Crystal	Space group	System	Theory	Average ε_∞	Long-wavelength index of refraction (isotropic average)
Na3HF2	Immm	-1.6% uniaxial strain along [001]	HLE16	1.834	1.354
Ag1 Cs1 Mg1 O2	No. 67	-	r2SCAN meta-GGA	3.807	1.951